Computed values

CsRbYInO4 (#10) | r2SCAN+D3(BJ) | lowest optical phonon at the zone centre (negative if imaginary): 60.84 cm⁻¹ | mean electronic relative permittivity: 3.817 | long-wavelength refractive index (mean over directions): 1.954
PbSe2 (I4/mcm), +1.5% uniaxial strain along [100], other dimensions held | GFN1-xTB (tight binding) | energy relative to the unstrained cell: 2.467 meV/atom | uniaxial stress, positive in tension: 2.236 GPa